First-principles data

compound & method & formation energy [eV atom⁻¹] & expt. \\
\hline
zinc-blende gallium phosphide & PBEsol & -0.4 & formation enthalpy -24.4 kcal/mol (sphalerite, 298 K, dissociation pressure) \\